DFT results

Compound & Case & Functional & Remark & Harmonic frequency ω [cm-1] \\
\hline
SiO2(101) (α-cristobalite, 4.9 single silanols/nm²) & band of the Si-O stretch of OH bonded to Si (mixed with the bend of OH bonded to Si; motion of the slab's own bonds; one mode per cell) at the reacting site after the step O-HfCl3* + H → O-HfCl2* + HCl (earlier: HfCl4 binds at O-H and loses Cl as HCl), 1.6 nm² per periodic cell & DFT (PBEsol) & such values missed their lab check in r2SCAN+rVV10; the product may have lower forms; less sure, as it couples to atoms that were held & 859 \\